Task: estimate the r2SCAN+rVV10 result for B1 N1 (P6̄m2) ((0001) in-plane biaxial strain of +2%).
Answer: energy relative to the unstrained structure 23.23 meV per atom and average in-plane stress (tensile positive) 20.73 GPa

Q: What does PET-OMat-S (machine-learned potential) give for rock-salt LiF (under uniaxial strain of +1.6% in the [001] direction)?
A: The energy relative to the unstrained structure is 0.505 meV per atom and the uniaxial stress (tension positive) is 1.203 GPa.

Q: What does r2SCAN give for a sheet of SnGeBi4Se8 (+2.4% biaxial strain in its plane)?
A: The energy relative to the unstrained structure is 6.832 meV per atom and the average in-plane stress (tensile positive) is 2.244 N/m.

Q: What does PBE give for Co3 Ru1 Si4 (R3) (ε_biax = +1.5% in the (0001) plane, all other strains zero) (remark: doubtful)?
A: The energy relative to the unstrained structure is 7.346 meV per atom.

Task: estimate the PET-OMAD-S (machine-learned potential) result for V1 W3 (Cmmm) ((010) in-plane biaxial strain of +0.8%).
Answer: energy relative to the unstrained structure 2.375 meV per atom and average in-plane stress (tensile positive) 3.122 GPa

Q: What does GFN1-xTB (tight binding) give for 3R-MoS₂ (under uniaxial strain of +1.2% in the [112̄0] direction) (remark: doubtful: it relaxed to a cell whose proportions differ from the given one's by over 8%)?
A: The energy relative to the unstrained structure is 1.060 meV per atom and the uniaxial stress (tension positive) is 1.568 GPa.

Q: What does PET-OMat-S (machine-learned potential) give for Hf1 O6 Ti2 (C2) (+4.5% [010]/[100] shear strain)?
A: The energy relative to the unstrained structure is 2.262 meV per atom and the τ_shear is 0.744 GPa.

Q: What does PBE give for a sheet of GeBiSbTe4 (+0.75% uniaxial strain along a shortest lattice vector)?
A: The energy relative to the unstrained structure is 0.277 meV per atom and the 2D uniaxial stress σ (positive in tension) is 0.595 N/m.